{"formula": "Ca3N2", "sg": "C2/m", "case": "(100) surface", "xc": "DFT-r2SCAN", "surface energy [J m-2]": 0.77}
{"formula": "LuV(BO3)2", "sg": "R-3", "case": "temperature: 300, grain: 50", "xc": "Boltzmann equation in PET-OMat, on a structure that the potential relaxed and DFT didn't", "remark": "without scattering by spins", "orientationally averaged κph at T = 300 K from the BTE with MLIP force constants [W/(m K)]": 8.61, "maximum directional lattice thermal conductivity κ_lat at T = 300 K (BTE with MLIP force constants) [W/(m K)]": 8.78, "lowest principal lattice thermal conductivity (LTC) at 300 K from a phonon BTE calculation with a machine learning potential (MLP) [W/(m K)]": 8.26, "max-to-min anisotropy ratio of the phonon thermal conductivity at 300 K from BTE calculations with a machine-learned force field": 1.06, "directionally averaged lattice thermal conductivity κL of the isotopically pure crystal at 300 K from the phonon BTE with an ML potential [W/(m K)]": 8.69, "300 K lattice thermal conductivity (LTC) along a from the Peierls–Boltzmann equation using a machine-learned potential [W/(m K)]": 8.78}
{"formula": "hexagonal NiHgO3", "sg": "P63/m", "case": "nonmagnetic calculation", "xc": "r2SCAN+U", "formation energy per atom [eV per atom]": -0.55}
{"formula": "orthorhombic CdTl2Te2", "sg": "Ibam", "xc": "r2SCANh", "mean atomic volume [A^3/atom]": 36.3}
{"formula": "BaSr7Ga4Nb4O24", "sg": "P-43m", "case": "(100) surface", "xc": "DFT-r2SCAN", "surface energy [J m-2]": 1.24}
{"formula": "orthorhombic ordered Ge0.25Si0.75", "sg": "Pna21", "xc": "DFT-r2SCAN", "mean atomic volume [A^3/atom]": 20.7}
{"formula": "BaCo2Ge2", "sg": "I4/mmm", "xc": "DFT-r2SCAN", "mean atomic volume [A^3/atom]": 20.2}
{"formula": "CuZn4O5", "sg": "I-4", "case": "temperature: 300", "xc": "Boltzmann equation in PET-MAD, on a structure that the potential relaxed and DFT didn't", "orientationally averaged κph at T = 300 K from the BTE with MLIP force constants [W/(m K)]": 7.17, "maximum directional lattice thermal conductivity κ_lat at T = 300 K (BTE with MLIP force constants) [W/(m K)]": 7.32, "lowest principal lattice thermal conductivity (LTC) at 300 K from a phonon BTE calculation with a machine learning potential (MLP) [W/(m K)]": 6.87, "max-to-min anisotropy ratio of the phonon thermal conductivity at 300 K from BTE calculations with a machine-learned force field": 1.07, "directionally averaged lattice thermal conductivity κL of the isotopically pure crystal at 300 K from the phonon BTE with an ML potential [W/(m K)]": 7.29, "mean relative phonon linewidth at 300 K (BTE, machine-learning potential) [%]": 2.00}
{"formula": "orthorhombic MnSiN2 (manganese silicon nitride)", "sg": "Pna21", "xc": "r2SCAN, for one domain at 0 K", "abs(d33) [pC/N]": 3.2}
{"formula": "trigonal MnCaTeO6", "sg": "P312", "case": "temperature: 300", "xc": "Boltzmann equation in PET-OMat, on a structure that the potential relaxed and DFT didn't", "κC/(κP + κC) at 300 K (phonon BTE, ML potential) [%]": 2.13, "4ph share of the total scattering rate of heat-carrying phonons at 300 K (phonon BTE with an ML potential) [%]": 3.9, "phonon MFP at 50% of cumulative κL at 300 K from the Boltzmann transport equation with an MLIP [nm]": 29.4, "300 K lattice thermal conductivity (LTC) along a from the Peierls–Boltzmann equation using a machine-learned potential [W/(m K)]": 10.82, "κph,b (300 K, MLIP + BTE) [W/(m K)]": 10.82, "c-axis lattice thermal conductivity at 300 K from the Boltzmann transport equation with a machine-learned potential [W/(m K)]": 3.95}
{"formula": "monoclinic Bi2WO6 (bismuth tungstate)", "sg": "P2/c", "xc": "DFT-HSE06", "theoretical energy gap [eV]": 3.88}
{"formula": "cubic Ni2BiO4", "sg": "Fd-3m", "xc": "r2SCAN+DMFT at 600 K, paramagnetic, with an assumed rate for phonons", "electrical resistivity at 600 K from dynamical mean-field theory [micro-ohm cm]": 287, "thermoelectric power calculated within DMFT at 600 K [μV/K]": 24}
{"formula": "cubic AcHO", "sg": "F-43m", "xc": "DFT-HSE06", "theoretical energy gap [eV]": 4.86}
{"formula": "chalcopyrite-type zinc silicon phosphide", "xc": "DFT-HSE06", "theoretical Eg (direct) [eV]": 1.98, "measured": "smallest direct gap 2.96 eV (300 K, electroreflectance)"}
{"formula": "LiLa3Y3Al3Se14", "sg": "P1", "case": "(110) surface", "xc": "r2SCAN+rVV10", "remark": "perhaps lowered by a distortion", "surface energy [J m-2]": 0.68}
{"formula": "tetragonal Al2ZnGeSb4", "sg": "I-42m", "case": "temperature: 600, bands: hse06, carriers: electrons, doping: 19", "xc": "r2SCAN's bands fitted to HSE06's (with spin-orbit coupling)", "HSE06 band gap of the underlying bands, including spin–orbit coupling [eV]": 0.64}